First-principles data

r2SCAN+rVV10 gives the reaction TaCl5 → TaCl4* + Cl* at a full inhibitor layer of butanethiol (bound by BuSH → C4H9S* + ½ H2; 6.1 per nm²), less one molecule per cell, on clean W(110) surface (slab cell with a surface area of 1.48 nm²) (remark: the inhibitors move aside, over an unknown barrier; the reference layer relaxed to a lower form) a reacting Ta-Cl distance at the transition state of 3.49 Å and a reacting Cl-W distance at the transition state of 2.41 Å.
r2SCAN+rVV10 predicts that the reaction TaCl5 → TaCl4* + Cl* at a full inhibitor layer of butanethiol (bound by BuSH → C4H9S* + ½ H2; 5.7 per nm²) on bare Ru(0001) (1.57 nm² cell) (remark: an unconfirmed saddle; the inhibitors move aside, over an unknown barrier) has a reacting Ta-Cl distance at the transition state of 2.85 Å, a reacting Ta-Ru distance at the transition state of 3.46 Å and a reacting Cl-Ru distance at the transition state of 2.36 Å.